{"formula": "CH3CHCH2(ads) on Mo5Si3(110) with Si termination", "xc": "RPBE//rev-vdW-DF2", "remark": "the same calculation in rev-vdW-DF2 missed its lab check on binding energies", "harmonic-oscillator adsorption free energy at 10 Pa, 200 °C [eV]": 0.65, "harmonic-oscillator adsorption free energy at 10 Pa, 300 °C [eV]": 0.92, "harmonic-oscillator adsorption free energy at 10 Pa, 400 °C [eV]": 1.19}
{"formula": "HfI3 adsorbed on the Hf/N-terminated HfN(100) surface", "xc": "r2SCAN+rVV10//rev-vdW-DF2", "remark": "the same calculation in rev-vdW-DF2 missed its lab check on binding energies", "harmonic-oscillator adsorption free energy at 10 Pa, 200 °C [eV]": -3.68, "harmonic-oscillator adsorption free energy at 10 Pa, 300 °C [eV]": -3.39, "harmonic-oscillator adsorption free energy at 10 Pa, 400 °C [eV]": -3.10}
{"formula": "adsorbed SiHF3 on ZrSi2(021) (axes c < a < b) with Si termination", "xc": "rev-vdW-DF2", "remark": "this method missed its lab check on binding energies", "harmonic-oscillator adsorption free energy at 10 Pa, 200 °C [eV]": 0.89, "harmonic-oscillator adsorption free energy at 10 Pa, 300 °C [eV]": 1.10, "harmonic-oscillator adsorption free energy at 10 Pa, 400 °C [eV]": 1.31}
{"formula": "SiFI3 adsorbed on the Si-terminated HfSi(210) surface (b < c < a)", "xc": "optB88-vdW//rev-vdW-DF2", "remark": "the same calculation in rev-vdW-DF2 missed its lab check on binding energies; an adsorbate has partly split; some starts fell apart, so it may be short-lived", "harmonic-oscillator adsorption free energy at 10 Pa, 200 °C [eV]": -1.62, "harmonic-oscillator adsorption free energy at 10 Pa, 300 °C [eV]": -1.36, "harmonic-oscillator adsorption free energy at 10 Pa, 400 °C [eV]": -1.12}
{"formula": "chd adsorbed on Si/Ti-terminated Ti5Si3(0001)", "case": "chd: 1,3-cyclohexadiene", "xc": "optB88-vdW//rev-vdW-DF2", "remark": "the same calculation in rev-vdW-DF2 missed its lab check on binding energies; the program warned about an electronic state", "harmonic-oscillator adsorption free energy at 10 Pa, 200 °C [eV]": -1.01, "harmonic-oscillator adsorption free energy at 10 Pa, 300 °C [eV]": -0.72, "harmonic-oscillator adsorption free energy at 10 Pa, 400 °C [eV]": -0.43}
{"formula": "Ta(CH3O)5 on N-terminated ε-TaN(10-11)", "xc": "rev-vdW-DF2", "remark": "this method missed its lab check on binding energies; some starts fell apart, so it may be short-lived", "harmonic-oscillator adsorption free energy at 10 Pa, 200 °C [eV]": -2.76, "harmonic-oscillator adsorption free energy at 10 Pa, 300 °C [eV]": -2.39, "harmonic-oscillator adsorption free energy at 10 Pa, 400 °C [eV]": -2.02}
{"formula": "cyclo[CH2CH2CH2CHCH] surface species on iridium (100)", "xc": "rev-vdW-DF2", "remark": "this method missed its lab check on binding energies", "harmonic-oscillator adsorption free energy at 10 Pa, 200 °C [eV]": -0.55, "harmonic-oscillator adsorption free energy at 10 Pa, 300 °C [eV]": -0.27, "harmonic-oscillator adsorption free energy at 10 Pa, 400 °C [eV]": 0.00}
{"formula": "Al(Me-amd)I2/Al3Sc(111) (Al/Sc termination)", "case": "Me-amd: N,N'-dimethylacetamidinate", "xc": "r2SCAN+rVV10//rev-vdW-DF2", "remark": "the same calculation in rev-vdW-DF2 missed its lab check on binding energies; an adsorbate has partly split; some starts fell apart, so it may be short-lived", "harmonic-oscillator adsorption free energy at 10 Pa, 300 °C [eV]": -0.24, "harmonic-oscillator adsorption free energy at 10 Pa, 400 °C [eV]": 0.06}
{"formula": "PF3 adsorbed on Al/Ru-terminated RuAl(110)", "xc": "optB88-vdW//rev-vdW-DF2", "remark": "the same calculation in rev-vdW-DF2 missed its lab check on binding energies", "harmonic-oscillator adsorption free energy at 10 Pa, 200 °C [eV]": -0.75, "harmonic-oscillator adsorption free energy at 10 Pa, 300 °C [eV]": -0.50, "harmonic-oscillator adsorption free energy at 10 Pa, 400 °C [eV]": -0.26}
{"formula": "CH2CNH adsorbed on Al-terminated NiAl(100)", "xc": "rev-vdW-DF2", "remark": "this method missed its lab check on binding energies", "harmonic-oscillator adsorption free energy at 10 Pa, 200 °C [eV]": -1.97, "harmonic-oscillator adsorption free energy at 10 Pa, 300 °C [eV]": -1.69, "harmonic-oscillator adsorption free energy at 10 Pa, 400 °C [eV]": -1.40}
{"formula": "CH4(ads) on Ni2Al3(10-11) with Al termination", "xc": "optB88-vdW//rev-vdW-DF2", "remark": "the same calculation in rev-vdW-DF2 missed its lab check on binding energies", "harmonic-oscillator adsorption free energy at 10 Pa, 200 °C [eV]": 0.61, "harmonic-oscillator adsorption free energy at 10 Pa, 300 °C [eV]": 0.76, "harmonic-oscillator adsorption free energy at 10 Pa, 400 °C [eV]": 0.90}
{"formula": "CH3 adsorbed on Al-terminated D023-ZrAl3(110)", "xc": "RPBE//rev-vdW-DF2", "remark": "the same calculation in rev-vdW-DF2 missed its lab check on binding energies", "harmonic-oscillator adsorption free energy at 10 Pa, 200 °C [eV]": -0.69, "harmonic-oscillator adsorption free energy at 10 Pa, 300 °C [eV]": -0.46, "harmonic-oscillator adsorption free energy at 10 Pa, 400 °C [eV]": -0.25}
{"formula": "CH3 adsorbed on Rh(100)", "xc": "r2SCAN+rVV10//rev-vdW-DF2", "remark": "the same calculation in rev-vdW-DF2 missed its lab check on binding energies", "harmonic-oscillator adsorption free energy at 10 Pa, 200 °C [eV]": -1.00, "harmonic-oscillator adsorption free energy at 10 Pa, 300 °C [eV]": -0.76, "harmonic-oscillator adsorption free energy at 10 Pa, 400 °C [eV]": -0.52}